Simulation summary

At the r²SCAN level, a Mo atom occupying a Sc lattice site (MoSc) (site 2 of 2) in Sc6PTe3Se2 [No. 12] (1 in 18) shows a density of states within about 0.4 eV of the Fermi energy of 0.480 states/eV per atom. At the HSE06 level, a N atom occupying a C lattice site (NC) (site 6 of 6) in Ta2NbSi3C6 [No. 156] (1 in 24) shows a density of states within about 0.4 eV of the Fermi energy of 0.094 states/eV per atom. According to PBEsol, ScFeIn5 [No. 47] has a density of states within about 0.4 eV of the Fermi energy of 0.493 states/eV per atom and a maximum spin magnetic moment on a single atom of 1.766 μ_B. According to vdW-DF-cx, a Mo atom occupying an Ir lattice site (MoIr) (12-fold site) in Ir3Si [No. 140] (1 in 24) has a density of states within about 0.4 eV of the Fermi energy of 0.640 states/eV per atom.